Simulation summary

When K2CdGeTe4 (space group No. 15) (temperature: 300) is calculated with Boltzmann equation in PET-MAD, on a structure that the potential relaxed and DFT didn't, the mean relative phonon linewidth at room temperature (BTE, machine-learning potential) is 8.08 %. When Cs3AsS3 (space group No. 14) (temperature: 300) is calculated with Boltzmann equation in PET-MAD, on a structure that the potential relaxed and DFT didn't, the mean relative phonon linewidth at room temperature (BTE, machine-learning potential) is 13.13 %. We ran Boltzmann equation in PET-MAD, on a structure that the potential relaxed and DFT didn't on Ru2TaIn (space group No. 225) (temperature: 300) and found that its mean relative phonon linewidth at room temperature (BTE, machine-learning potential) is 0.40 %, its proportion of lattice thermal conductivity due to interband phonon tunnelling at room temperature (Boltzmann transport, machine-learned interatomic potential) is 0.78 %, its τ_4ph⁻¹/τ_tot⁻¹ for heat-carrying phonons at room temperature (machine-learned potential, Boltzmann equation) is 6.3 % and its phonon mean-free-path at a normalised accumulated thermal conductivity of 0.5 at room temperature (Peierls–Boltzmann equation, ML interatomic potential) is 34.7 nm. We ran Boltzmann equation in PET-OMat, on a structure that the potential relaxed and DFT didn't on Pb2NiTeO6 (space group R3) (temperature: 300) and found that its mean relative phonon linewidth at room temperature (BTE, machine-learning potential) is 15.44 %.